AlCa6Mg5 in Immm, no. 71
functional: DFT (r2SCAN)
electric field gradient (EFG) Vzz at aluminum nuclei: -0.13 ×10²¹ V/m²
quadrupole asymmetry parameter for aluminum: 0.09
absolute value of the nuclear quadrupole coupling constant of aluminum: 0.460 MHz
highest zero-field quadrupole resonance frequency of the Al nuclei: 0.138 MHz

AlN3Ti4 MAX phase
functional: DFT (r2SCAN)
ρλ along the worst axis: 55.4 ×10⁻¹⁶ Ω m²